Calculated properties

Crystal  Theory  Remark  Ga-on-Al defect formation energy E_f (chemical potentials: gas-phase GaH₃ − 3/2 H₂ for Ga, elemental solid for Al) [eV]
Ga_Al in NiAl(110) (Al/Ni-terminated, site depth 4.2 Å)  rev-vdW-DF2  this method missed its lab check on pure metals  -0.92